DFT (r2SCAN) predicts that an O atom (bonded to 1 Ga and 3 Zn; to 1 Ga and 2 Zn without the defect; 2.71 Å from the defect) at an O vacancy (charge 0; the missing O was bonded to 4 Zn; nearest metals Zn at 1.5 Å, Zn at 1.6 Å, Zn at 1.9 Å, Zn at 2.2 Å and Zn at 3.1 Å) in amorphous Ga-Zn oxide (Ga:Zn = 1:2) (remark: such values missed their lab check; a learned potential made the glass) has a quadrupole coupling C_Q of ¹⁷O of -3.37 MHz and a field-gradient asymmetry η of 0.74.
hybrid DFT (HSE06) predicts that a substitutional nickel dopant (Ni_C) in diamond (C) (charge 0, spin 1, about C3v symmetry, nucleus: C with 3 C at 1.51 Å and 1 Ni at 1.77 Å, 1.77 Å from the atom with the most spin) has a principal ¹³C hyperfine value (smallest in size) of -8.69 MHz, a principal ¹³C hyperfine value (middle in size) of -8.69 MHz, a principal ¹³C hyperfine value (largest in size) of -15.6 MHz and a core-polarization part of the isotropic ¹³C hyperfine coupling of 3.68 MHz.
HSE06 ΔSCF on r2SCAN+rVV10 geometries gives a surface Si atom (bonded to 3 O and F, and to N of the adsorbate; 1.1 Å below the adsorbate-free surface's top heavy atom) beside intact adsorbed Hf(NEtMe)4 on α-cristobalite SiO2(101) with 4.9 F per nm² (coverage 0.61 per nm²) (remark: its lab check passed, but had no case like this) a core-level Si 2p3/2 binding energy (from the vacuum level of the adsorbate-free surface, calibrated to one measured line) of 109.42 eV and a core-level Si 2p3/2 binding-energy shift (relative to the substrate's own line) of -0.42 eV.
harmonic transition-state theory on rev-vdW-DF2 gives the reaction MoH2Cp2* → MoH2(cyclo[CCHCHCHCH])(Cp)* + H* on Mo(321) precovered with 6.6 CO per nm² (1.67 nm² cell) (remark: this method missed its lab check on clean surfaces' barriers; an adsorbate's ring lies on the surface, and has nearly left its metal; the barrier may be too low, as DFT didn't follow the whole path; DFT didn't follow the whole path; may be too fast, as any rise to the separated fragments isn't counted) a log10 of the forward rate constant in s⁻¹ (200 °C) of 8.7, a log10 of the forward rate constant in s⁻¹ (300 °C) of 9.4 and a log10 of the forward rate constant in s⁻¹ (400 °C) of 10.0.
LAK on r2SCAN geometries gives an O atom (bonded to 3 Ga; 3.02 Å from the defect) at an O vacancy holding one H (charge -1; as H on metal; the missing O was bonded to 3 Ga; nearest metals Ga at 1.5 Å, Ga at 2.1 Å, Ga at 2.4 Å, Ga at 3.7 Å and Ga at 3.8 Å) in amorphous In-Ga-Zn oxide (In:Ga:Zn = 1:4:1) (remark: such values missed their lab check; a learned potential made the glass; metals trap two of the electrons, and in HSE06 such forms are almost never as stable as charge +1) a quadrupole coupling C_Q of ¹⁷O of 5.63 MHz.
hybrid DFT (HSE06) predicts that a niobium–strontium defect pair (Nb_Hf–Sr_Hf) in baddeleyite-type HfO2 (charge 0, spin 1/2, about C1 symmetry, nucleus: Hf with 7 O at 2.03 to 2.22 Å, 3.08 Å from the atom with the most spin) (remark: this charge is never the stable one) has a net spin on the atom (in its Voronoi cell) of -0.004 electrons and a net d spin on the atom (in its PAW sphere) of -0.003 electrons.
r2SCAN with HSE06 band edges + a polaron self-interaction correction predicts that interstitial nitrogen (N_i) in MgZnO2 (Pmc2_1) (ordered phase of the alloy) (remark: a lower state may be missing; an unsure finite-size correction; a charge may not be stable; the host's gap may be too narrow) has a transition level above valence band (+3/+2) of 0.49 eV and a transition level below conduction band (+3/+2) of 3.38 eV.
hybrid DFT (HSE06) gives osmium substituting for titanium (Os_Ti) in antiferrodistortive SrTiO3 (+2 charge state, S = 1, near-C1 symmetry) (remark: some of the distortion may be the host's own) a net spin on all the O atoms of 0.71 electrons, a net spin on all the Os atoms of 1.25 electrons, a net spin on all the Sr atoms of 0.01 electrons and a net spin on all the Ti atoms of 0.03 electrons.
hybrid DFT (HSE06) gives Sc on Sn's site in rutile SnO2 (P42/mnm) (charge +1, spin 1, about C2v symmetry, nucleus: O with 2 Sn at 2.18 Å and 1 Sc at 2.27 Å, with the most spin, mean of 2 alike) a net p spin on the atom (in its PAW sphere) of 0.711 electrons.
hybrid DFT (HSE06) predicts that B_i diffusion in GaP (path: the lowest for long-range travel, charge -1) (remark: a rival form or path lies close; not checked against measurements) has a lowest principal value of the saddle's elastic dipole less the ground state's orientation average (positive if it expands the crystal) of -6.1 eV, a middle principal value of the saddle's elastic dipole less the ground state's orientation average (positive if it expands the crystal) of 0.1 eV and a highest principal value of the saddle's elastic dipole less the ground state's orientation average (positive if it expands the crystal) of 11.8 eV.
r2SCAN+rVV10//rev-vdW-DF2 gives the reaction Cu(hfac)(cod)(g) + 2 AlH3(N(CH3)3)(g) → CuAl(s) + AlH2(hfac)(g) + cod(g) + 2 N(CH3)3(g) + 2 H2(g) (cod: 1,5-cyclooctadiene, hfac: hexafluoroacetylacetonate) (remark: this method missed its lab check, putting depositions too far uphill) an electronic reaction energy of -1.34 eV, a reaction free energy with each gas at 1 bar (200 °C) of -3.40 eV, a reaction free energy with each gas at 1 bar (300 °C) of -3.80 eV and a reaction free energy with each gas at 1 bar (400 °C) of -4.19 eV.
DFT-PBEsol gives randomly distributed substitutional Ni on Ru sites in RuAl (Pm-3m) (defect-to-lattice-site ratio 2.8:100, corresponding to 6% of the ruthenium positions) a density of states at the Fermi level of 0.76 states/(eV atom).